Computed values

When diffusion of interstitial He in NiSi in Pnma (on the way He takes a site of Si and pushes that atom out) is calculated with PBEsol on rescaled r2SCAN geometries (remark: not checked against measurements), the migration barrier for diffusion in three dimensions (without zero-point energy) is 1.29 eV and the migration barrier for diffusion in three dimensions (with zero-point energy from r2SCAN) is 1.23 eV.
We ran harmonic transition-state theory on optB88-vdW//rev-vdW-DF2 on cyclopentadiene dehydrogenation (C5H6* → C5H5* + H*) on N/Ti-terminated TiN(100) (remark: the same calculation in rev-vdW-DF2 missed its lab check on barriers) and found that its log10 of the forward rate constant in s⁻¹ (200 °C) is 6.8, its log10 of the forward rate constant in s⁻¹ (300 °C) is 7.8, its log10 of the forward rate constant in s⁻¹ (400 °C) is 8.6, its log10 of the backward rate constant in s⁻¹ (300 °C, per site at unit coverages) is 3.8 and its log10 of the reaction probability per collision from the gas (300 °C) is -1.9.
When LiRhAl2 in Fm-3m is calculated with r2SCAN + Boltzmann transport (remark: this method missed its lab check), the electron mean free path at 295 K, as ρλ over the phonon-limited resistivity is 9.77 nm and the current-weighted electron mean free path at 295 K is 10.6 nm.
We ran ωB97M-V/SMD//B3LYP-D4 on the second intermediate in the aqueous cleavage of the Si-Si bond of Si(SiH3)(PH2)(OH)-SiH3 (a cluster model of silicon with phosphorus) by F⁻ (3 further explicit waters, etchant at 1 mol/L, associative path; at this point: with the bond broken and a new group on the center) and found that its intrinsic atomic orbital charge on the central Si is 1.23 e, its intrinsic atomic orbital charge on the leaving Si is -0.24 e and its Si-F Wiberg bond order (new bond) is 0.59.
We ran r2SCAN + Boltzmann transport with a constant mean free path on Rh3YSi2 in Imma (r2SCAN structure, axes c < a < b) (remark: this method missed its lab check; a component's sign depends on the scattering that is assumed; so anisotropic that a polycrystal's value can lie far from the mean) and found that its ordinary weak-field Hall coefficient at 295 K (negative if electron-like) (field along a) is -3.40 ×10⁻¹⁰ m³/C, its ordinary weak-field Hall coefficient at 295 K (negative if electron-like) (field along b) is 25.0 ×10⁻¹⁰ m³/C, its ordinary weak-field Hall coefficient at 295 K (negative if electron-like) (field along c) is 29.2 ×10⁻¹⁰ m³/C and its ordinary weak-field Hall coefficient at 295 K (negative if electron-like) (averaged over directions) is 17.0 ×10⁻¹⁰ m³/C.
We ran RPBE-D3//r2SCAN+rVV10 on TiCl4 adsorbed on the hydroxylated (10-10) surface of wurtzite ZnO carrying 3.0 terminal OH, 3.0 bridging OH and 3.0 H2O per nm² (coverage 0.75 per nm², intact) (remark: not checked against measurements; partly dissociated, with a bond stretched by over 18%; a bond of the surface opens) and found that its adsorption energy (negative if bound) is -1.67 eV.
We ran r2SCAN+rVV10 on the removal of one surface atom as Ni(g) on clean Ni(110) surface after uptake of 23.6 H atoms/nm² (0.68 nm² cell) (remark: not checked against measurements; an upper bound; its electronic state is in doubt) and found that its removal energy (at the easiest site found, with any ligands taken from the surface) is 5.22 eV.
We ran LAK on r2SCAN geometries on a Ga atom (neighbours O at 1.85, 1.85, 1.88 and 1.89 Å; nearest metal Ga at 2.97 Å; 5.01 Å from the defect) at an O vacancy holding one H (charge 0; as H on metal; the missing O was bonded to 3 Ga; nearest metals Ga at 1.7 Å, Ga at 1.9 Å, Ga at 2.5 Å, Ga at 3.3 Å and Ga at 3.3 Å) in a-Ga2O3 (remark: a learned potential made the glass; this form is never the stable one in HSE06) and found that its net s spin on the atom (in its PAW sphere) is 0.006 electrons, its net p spin on the atom (in its PAW sphere) is 0.004 electrons and its net d spin on the atom (in its PAW sphere) is 0.002 electrons.
When the reaction SiH3CH3* → SiH2CH3* + H* on Si-terminated MnP-type RhSi(011) (axes b < a < c) is calculated with harmonic transition-state theory on r2SCAN+rVV10//rev-vdW-DF2 (remark: the same calculation in rev-vdW-DF2 missed its lab check on barriers), the log10 of the forward rate constant in s⁻¹ (200 °C) is 11.8, the log10 of the forward rate constant in s⁻¹ (300 °C) is 11.9, the log10 of the forward rate constant in s⁻¹ (400 °C) is 12.0, the log10 of the backward rate constant in s⁻¹ (300 °C, per site at unit coverages) is 2.5 and the log10 of the reaction probability per collision from the gas (300 °C) is 0.0.
We ran PBE0-D3(BJ)//ωB97X-D3(BJ) on electron-impact dissociative attachment of AlClBr2 gas forming AlBr2 and Cl⁻ (remark: not checked against measurements) and found that its thermochemical threshold energy at 0 K is 1.22 eV.
When CHCC* → CH* + C2* on Mo(110) is calculated with rev-vdW-DF2 (remark: not checked against measurements), the reaction energy (each species adsorbed separately) is -0.85 eV.
When the P–vacancy complex (P(Si)–V(Si)) in 4H-SiC (4H polytype, charge -2, spin 1/2, on the hexagonal site of Si and the quasi-cubic site of Si, about C1 symmetry, nucleus: C with 3 Si at 1.83 Å, with the most spin) is calculated with HSE06 hybrid DFT, the principal ¹³C hyperfine value (smallest in size) is 58.3 MHz, the principal ¹³C hyperfine value (middle in size) is 58.5 MHz, the principal ¹³C hyperfine value (largest in size) is 230 MHz and the core-polarization part of the isotropic ¹³C hyperfine coupling is -65.6 MHz.